Simulation summary

* rutile-type TiO$_2$ with 1 Zr substituted for Ti per 8 formula units, C2 phase, (001) film, biaxial strain of +2%: r2SCAN+rVV10 (remark: not checked against measurements) strain energy relative to the stress-free cell 26.5 meV per formula unit, mean in-plane stress (positive if tensile) 6.1 GPa
* La-doped rutile TiO$_2$ with 2 La replacing Ti and 1 O vacancy per 8 formula units, lowest-energy configuration found, (001) film under 0% biaxial strain, space group P1: r2SCAN+rVV10 (remark: not checked against measurements; the rutile cell is partly reconstructed) strain energy relative to the stress-free cell 0.0 meV per formula unit, mean in-plane stress (positive if tensile) 0.0 GPa
* perovskite SrTiO$_3$:Hf (1 Hf_Ti per 4 f.u.), fully strained epitaxial (110) film on SrRuO$_3$, P1 phase: r2SCAN+rVV10 (remark: not checked against measurements; for one orientation of the dopants) strain energy relative to the stress-free cell 19.3 meV per formula unit, mean in-plane stress (positive if tensile) -3.6 GPa, imposed biaxial strain (positive if tensile) -0.91 %
* perovskite SrTiO$_3$:Ba (4 Ba_Sr per 8 f.u.), one quasi-random cell, (001) film at -1% biaxial strain, space group P42mc: r2SCAN+rVV10 (remark: not checked against measurements; for one orientation of the dopants) strain energy relative to the stress-free cell 5.0 meV per formula unit, mean in-plane stress (positive if tensile) -1.8 GPa
* rutile TiO2 with 1 Al for Ti and 1 F for O in 8 formula units, lowest arrangement found, (001) film at -2% biaxial strain, space group Cm: r2SCAN+rVV10 (remark: not checked against measurements) strain energy relative to the stress-free cell 28.0 meV per formula unit, mean in-plane stress (positive if tensile) -7.7 GPa
* Y-doped rutile TiO$_2$ with 2 Y replacing Ti and 1 O vacancy per 8 formula units, fully strained (110) epilayer on RuO$_2$, lowest-energy configuration sampled, SG Cm: r2SCAN+rVV10 (remark: not checked against measurements; the rutile cell is partly reconstructed; for one orientation of the dopants) strain energy relative to the stress-free cell 81.7 meV per formula unit, mean in-plane stress (positive if tensile) -3.8 GPa, strain imposed on the film's plane through the basal lattice constant (positive if tensile) -5.73 %, strain imposed on the film's plane through lattice constant c (positive if tensile) -0.98 %
* perovskite SrTiO$_3$:Ba (3 Ba_Sr per 4 f.u.), lowest arrangement found, (111) film at +2% biaxial strain, space group Pm: LDA (remark: not checked against measurements; for one orientation of the dopants) strain energy relative to the stress-free cell 49.0 meV per formula unit, mean in-plane stress (positive if tensile) 6.2 GPa
* anatase TiO$_2$ with 1 Ti replaced by Si in a supercell of 8 formula units, film orientation: (001), biaxial strain: +2%, SG: P$\bar{4}$2m: r2SCAN+rVV10 (remark: not checked against measurements) strain energy relative to the stress-free cell 26.8 meV per formula unit, mean in-plane stress (positive if tensile) 6.4 GPa
* perovskite SrTiO$_3$:Ba (1 Ba_Sr per 4 f.u.), Pm phase under (110) epitaxial strain of 0%: PBEsol (remark: not checked against measurements; for one orientation of the dopants) strain energy relative to the stress-free cell 0.1 meV per formula unit, mean in-plane stress (positive if tensile) 0.2 GPa
* La-doped rutile TiO$_2$ with 2 La replacing Ti and 1 O vacancy per 8 formula units, (110) epilayer commensurately strained on SnO$_2$, most stable atomic arrangement identified, sp. gr. P1: LDA (remark: not checked against measurements; the rutile cell is probably only metastable; the rutile cell is partly reconstructed; for one orientation of the dopants) strain energy relative to the stress-free cell 81.5 meV per formula unit, mean in-plane stress (positive if tensile) -3.5 GPa, strain imposed on the film's plane through the basal lattice constant (positive if tensile) -4.77 %, strain imposed on the film's plane through lattice constant c (positive if tensile) 5.28 %
* perovskite-type CaTiO$_3$, -2% biaxial strain in the (110) film plane, Pnma symmetry: LDA (remark: not checked against measurements) strain energy relative to the stress-free cell 26.8 meV per formula unit, mean in-plane stress (positive if tensile) -5.6 GPa
* TiO$_2$ (anatase), -2% biaxially strained (100) film, Imma structure: LDA (remark: not checked against measurements) strain energy relative to the stress-free cell 28.5 meV per formula unit, mean in-plane stress (positive if tensile) -7.4 GPa
* Ruddlesden-Popper Sr2TiO4, (001) film at -3% biaxial strain, space group Cmce: LDA (remark: not checked against measurements) strain energy relative to the stress-free cell 164.7 meV per formula unit, mean in-plane stress (positive if tensile) -8.5 GPa
* perovskite CaZrO3, (001) film at +2% biaxial strain, space group P21/m: LDA (remark: not checked against measurements) strain energy relative to the stress-free cell 51.4 meV per formula unit, mean in-plane stress (positive if tensile) 6.5 GPa
* rutile-type TiO$_2$ with 1 Zr substituted for Ti per 8 formula units, fully strained epitaxial (101) film on SnO$_2$, P1 phase: PBEsol (remark: not checked against measurements; for one orientation of the dopants) strain energy relative to the stress-free cell 73.8 meV per formula unit, mean in-plane stress (positive if tensile) 8.3 GPa, strain imposed on the film's plane through the basal lattice constant (positive if tensile) 2.90 %, strain imposed on the film's plane through lattice constant c (positive if tensile) 7.74 %
* Be-doped rock-salt MgO (4 Be replacing Mg in 16 formula units), single SQS, (111) film under +1% biaxial strain, space group P1: LDA (remark: not checked against measurements; for one orientation of the dopants) strain energy relative to the stress-free cell 3.5 meV per formula unit, mean in-plane stress (positive if tensile) 3.2 GPa
* rutile TiO2, (001) film clamped to the lattice of SnO2, space group I-4: LDA (remark: not checked against measurements) strain energy relative to the stress-free cell 91.2 meV per formula unit, mean in-plane stress (positive if tensile) 10.7 GPa, imposed biaxial strain (positive if tensile) 3.80 %
* perovskite BaZrO3, (111) film at 0% biaxial strain, space group C2/c: LDA (remark: not checked against measurements; its symmetry isn't settled) strain energy relative to the stress-free cell 0.4 meV per formula unit, mean in-plane stress (positive if tensile) 0.1 GPa
* anatase TiO$_2$ supercell of 8 formula units with 2 Ti replaced by Al and 1 O vacancy, lowest-energy configuration found, (101) film under -2% biaxial strain, space group P1: LDA (remark: not checked against measurements; the anatase cell is partly reconstructed; functionals give different space groups; for one orientation of the dopants) strain energy relative to the stress-free cell 11.2 meV per formula unit, mean in-plane stress (positive if tensile) 1.5 GPa
* perovskite SrTiO$_3$:Hf (1 Hf_Ti per 4 f.u.), P4 phase, (001) film, biaxial strain of -3%: LDA (remark: not checked against measurements; for one orientation of the dopants) strain energy relative to the stress-free cell 72.1 meV per formula unit, mean in-plane stress (positive if tensile) -8.5 GPa
* perovskite (SrTiO$_3$)_4 containing 1 Sr-site La and 1 Ti-site Al, lowest-energy configuration found, (001) film under +2% biaxial strain, space group P1: r2SCAN+rVV10 (remark: not checked against measurements; for one orientation of the dopants) strain energy relative to the stress-free cell 55.5 meV per formula unit, mean in-plane stress (positive if tensile) 6.3 GPa
* rutile-type TiO$_2$, (101) film retaining 50% of the pseudomorphic strain on WO$_2$, P1 structure: PBEsol (remark: not checked against measurements) strain energy relative to the stress-free cell 32.6 meV per formula unit, mean in-plane stress (positive if tensile) 6.5 GPa, strain imposed on the film's plane through the basal lattice constant (positive if tensile) 3.23 %, strain imposed on the film's plane through lattice constant c (positive if tensile) -2.90 %
* Be-doped rock-salt MgO (2 Be replacing Mg in 16 formula units), single SQS, (111) film under +2% biaxial strain, space group P1: PBEsol (remark: not checked against measurements) strain energy relative to the stress-free cell 14.6 meV per formula unit, mean in-plane stress (positive if tensile) 6.1 GPa
* Al-doped rutile TiO$_2$ with 2 Al replacing Ti and 1 O vacancy per 16 formula units, fully strained (110) epilayer on IrO$_2$, lowest-energy configuration sampled, SG Cm: r2SCAN+rVV10 (remark: not checked against measurements; the rutile cell can't hold a distortion that may lower it; for one orientation of the dopants) strain energy relative to the stress-free cell 149.4 meV per formula unit, mean in-plane stress (positive if tensile) 9.3 GPa, strain imposed on the film's plane through the basal lattice constant (positive if tensile) -2.07 %, strain imposed on the film's plane through lattice constant c (positive if tensile) 7.48 %
* perovskite-type SrTiO$_3$, film orientation: (111), biaxial strain: -0.5%, SG: P$\bar{1}$: LDA (remark: not checked against measurements) strain energy relative to the stress-free cell 3.3 meV per formula unit, mean in-plane stress (positive if tensile) -1.8 GPa
* rutile-type TiO$_2$ with 1 Ge substituted for Ti per 8 formula units, coherent (101) epilayer on IrO$_2$ substrate, SG P$\bar{1}$: PBEsol (remark: not checked against measurements) strain energy relative to the stress-free cell 7.0 meV per formula unit, mean in-plane stress (positive if tensile) -2.1 GPa, strain imposed on the film's plane through the basal lattice constant (positive if tensile) -2.26 %, strain imposed on the film's plane through lattice constant c (positive if tensile) 7.43 %
* Sr$_5$Ti$_4$O$_{13}$ (Ruddlesden-Popper), (001) film at -2% biaxial strain, space group Ccce: r2SCAN+rVV10 (remark: not checked against measurements) strain energy relative to the stress-free cell 226.5 meV per formula unit, mean in-plane stress (positive if tensile) -6.8 GPa
* Al-doped rutile TiO$_2$ with 2 Al replacing Ti and 1 O vacancy per 8 formula units, lowest arrangement found, (110) film strained 50% of the way to the lattice of IrO2, space group Cm: r2SCAN+rVV10 (remark: not checked against measurements) strain energy relative to the stress-free cell 36.2 meV per formula unit, mean in-plane stress (positive if tensile) 6.3 GPa, strain imposed on the film's plane through the basal lattice constant (positive if tensile) -0.66 %, strain imposed on the film's plane through lattice constant c (positive if tensile) 3.51 %
* perovskite-type SrTiO$_3$, Cc phase, epitaxially strained in the (111) plane to match SrMoO$_3$: PBEsol (remark: not checked against measurements; functionals give different space groups) strain energy relative to the stress-free cell 25.1 meV per formula unit, mean in-plane stress (positive if tensile) 4.5 GPa, imposed biaxial strain (positive if tensile) 1.50 %
* Sr$_4$Ti$_3$O$_{10}$ (Ruddlesden-Popper), (001) film at +1% biaxial strain, space group Fmm2: r2SCAN+rVV10 (remark: not checked against measurements) strain energy relative to the stress-free cell 42.8 meV per formula unit, mean in-plane stress (positive if tensile) 3.0 GPa
* Sr$_4$Ti$_3$O$_{10}$ (Ruddlesden-Popper), (001) film clamped to the lattice of SrRuO3, space group Cmce: LDA (remark: not checked against measurements; its symmetry isn't settled) strain energy relative to the stress-free cell 6.7 meV per formula unit, mean in-plane stress (positive if tensile) 1.3 GPa, imposed biaxial strain (positive if tensile) 0.40 %
* perovskite-type SrZrO$_3$, film orientation: (111), biaxial strain: +2%, SG: P21/c: PBEsol (remark: not checked against measurements) strain energy relative to the stress-free cell 42.0 meV per formula unit, mean in-plane stress (positive if tensile) 5.1 GPa